Simulation summary

When a Si vacancy with added 4 H near the interface of SiO2 on the polar faces of 4H-SiC (interface 1 (SiO2 on the silicon face, (0001), of 4H-SiC), 0.7 Å into the 4H-SiC) is calculated with TASK (remark: one site in one model; one charge is only metastable; its depth differs with its charge; the same calculation in HSE06 missed its lab check), the ε(+1/0) − E_VBM, 4H-SiC is -4.04 eV.